When Pb substituting for Ag (site 2 of 4) in AgAl [Fmm2] (1 in 12) is calculated with DFT (LDA), the average DOS within approximately ±0.4 eV of the Fermi level is 0.374 states/eV per atom. We ran DFT-PBEsol on a vanadium atom occupying a Ga lattice site in MnGa4 [R-3m] (1 out of 24) and found that its average DOS within approximately ±0.4 eV of the Fermi level is 0.435 states/eV per atom, its total spin magnetic moment of the cell is 0.005 μB and its maximum site-projected spin moment is 0.332 μB. We ran DFT (LDA) on a Si atom occupying a Ga lattice site in V2GaC [P6_3/mmc] (1 out of 8) and found that its average DOS within approximately ±0.4 eV of the Fermi level is 0.588 states/eV per atom. We ran DFT-PBEsol on In substituting for Al in ScRhGaAl4 [P4/mmm] (1 in 16) and found that its average DOS within approximately ±0.4 eV of the Fermi level is 0.294 states/eV per atom. We ran DFT-PBEsol on a Sn atom occupying an In lattice site (site 7 of 7) in In7AsSb6 [Cm] (1 out of 21) and found that its average DOS within approximately ±0.4 eV of the Fermi level is 0.113 states/eV per atom. We ran r2SCAN+SOC on a neutral Al-on-P antisite defect in Zr6Al2P [P31m] (supercell size: 54 atoms) and found that its average DOS within approximately ±0.4 eV of the Fermi level is 0.962 states/eV per atom. We ran hybrid DFT (HSE06) on a neutral missing Cu atom (next to 8 Cu and 2 Zn) in YCu11Zn [P-1] (supercell size: 26 atoms) and found that its average DOS within approximately ±0.4 eV of the Fermi level is 0.293 states/eV per atom. When a Cl atom occupying a C lattice site (next to 4 Hf, 1 Nb and 1 Ta) in Hf2TaNbC4 [I4/mmm] (1 out of 16) is calculated with TM, the average DOS within approximately ±0.4 eV of the Fermi level is 0.275 states/eV per atom. When Rh3CuAl2 [P4/mmm] is calculated with HLE17, the average DOS within approximately ±0.4 eV of the Fermi level is 0.451 states/eV per atom. When an Au atom occupying a Si lattice site in xifengite (Fe5Si3) (1 out of 12) is calculated with AM05, the average DOS within approximately ±0.4 eV of the Fermi level is 0.883 states/eV per atom, the spin polarization near EF is -50.06 %, the total spin magnetic moment of the cell is 35.26 μB and the maximum site-projected spin moment is 2.548 μB. When a neutral missing Au atom in Pd5AuIn3 [P6_3/mcm] (supercell size: 36 atoms) is calculated with vdW-DF-C09, the average DOS within approximately ±0.4 eV of the Fermi level is 0.354 states/eV per atom. We ran DFT (LDA) on ScCu5Sn2 [P4/mmm] and found that its average DOS within approximately ±0.4 eV of the Fermi level is 0.325 states/eV per atom. When neutral H in an interstitial position in BaAu3Ga2 [P6/mmm] (supercell size: 36 atoms) is calculated with DFT (r2SCAN), the average DOS within approximately ±0.4 eV of the Fermi level is 0.390 states/eV per atom. When Sc2RhPd [Immm] is calculated with hybrid DFT (HSE06), the average DOS within approximately ±0.4 eV of the Fermi level is 0.461 states/eV per atom. When a neutral C-on-Ge antisite defect (site 1 of 4) in Ge2Si3C2 [Cm] (supercell size: 42 atoms) is calculated with hybrid DFT (HSE06), the average DOS within approximately ±0.4 eV of the Fermi level is 0.079 states/eV per atom. When Fe substituting for Co in CoPtNi2 [I4/mmm] (1 in 8) is calculated with r2SCAN+rVV10, the average DOS within approximately ±0.4 eV of the Fermi level is 0.947 states/eV per atom, the spin polarization near EF is -70.61 %, the total spin magnetic moment of the cell is 33.31 μB and the maximum site-projected spin moment is 3.257 μB. We ran DFT (r2SCAN) on a neutral missing Ti atom in Hf5ZrTi2N4 [P1] (supercell size: 36 atoms) and found that its average DOS within approximately ±0.4 eV of the Fermi level is 0.474 states/eV per atom. When Cu substituting for Mg (next to 1 Mg, 3 Ru and 12 Zn) in Mg3RuZn8 [P3m1] (1 in 9) is calculated with DFT-PBEsol, the average DOS within approximately ±0.4 eV of the Fermi level is 0.249 states/eV per atom. When low-temperature orthorhombic La2CuO4 is calculated with WC, the average DOS within approximately ±0.4 eV of the Fermi level is 0.172 states/eV per atom. We ran GAM on a neutral missing Ta atom (8-fold site) in TaRu2RhAl2 [P4mm] (supercell size: 48 atoms) and found that its average DOS within approximately ±0.4 eV of the Fermi level is 0.701 states/eV per atom. When Ta9Pd25Si2 [Immm] (middle pair) is calculated with DFT (r2SCAN), the average DOS within approximately ±0.4 eV of the Fermi level is 0.408 states/eV per atom and the defect pairing energy (negative when pairing is favourable) is 0.144 eV. When a neutral missing Sr atom (site 1 of 2) in Sr3ScTi2O9 [P-3m1] (supercell size: 30 atoms) is calculated with hybrid DFT (HSE06), the average DOS within approximately ±0.4 eV of the Fermi level is 0.427 states/eV per atom. When a neutral Co-on-Rh antisite defect in NbRhCo4 [F-43m] (supercell size: 24 atoms) is calculated with DFT-PBEsol, the average DOS within approximately ±0.4 eV of the Fermi level is 1.355 states/eV per atom, the spin polarization near EF is -54.88 %, the total spin magnetic moment of the cell is 22.71 μB and the maximum site-projected spin moment is 1.653 μB. When double perovskite Ba2CaReO6 [Fm-3m] is calculated with vdW-DF-cx, the average DOS within approximately ±0.4 eV of the Fermi level is 0.462 states/eV per atom. When an Al atom occupying a Zn lattice site in Mg3AuZn2 [P4/mmm] (1 out of 8) is calculated with DFT-PBEsol, the average DOS within approximately ±0.4 eV of the Fermi level is 0.297 states/eV per atom. We ran rev-vdW-DF2 on a neutral missing As atom (next to 1 As, 2 Au and 1 Ni) in NiAu3As8 [R-3] (supercell size: 24 atoms) and found that its average DOS within approximately ±0.4 eV of the Fermi level is 0.434 states/eV per atom. When substitutional Mo (16-fold site) in Nb [P6_3/mmc] (1 out of 36) is calculated with hybrid DFT (HSE06), the average DOS within approximately ±0.4 eV of the Fermi level is 0.538 states/eV per atom. We ran r2SCAN+SOC on γ-Nb4N3 [I4/mmm] and found that its average DOS within approximately ±0.4 eV of the Fermi level is 0.379 states/eV per atom. When a Bi atom occupying a Ti lattice site (site 2 of 2) in TiAl3 [I4/mmm] (25% Bi doping) is calculated with DFT (LDA), the average DOS within approximately ±0.4 eV of the Fermi level is 0.371 states/eV per atom. When an O atom occupying a C lattice site in Ta2Mo2CN [P-3m1] (1 out of 4) is calculated with revTPSS, the average DOS within approximately ±0.4 eV of the Fermi level is 0.617 states/eV per atom. We ran DFT (LDA) on a Sn atom occupying a Si lattice site (site 1 of 3) in beta′-Mg9Si5 (1 out of 10) and found that its average DOS within approximately ±0.4 eV of the Fermi level is 0.119 states/eV per atom. When Mo2W3Al [Cm] is calculated with DFT (r2SCAN), the average DOS within approximately ±0.4 eV of the Fermi level is 0.511 states/eV per atom, the G_Hill is 125.3 GPa, the Hill-averaged Young's modulus is 323.2 GPa, the energy relative to the composition-weighted average of Mo5Al and W5Al in their C2/m forms is -14.32 meV atom⁻¹, the νH is 0.290 and the longitudinal sound velocity vl (polycrystalline) is 5.569 km/s.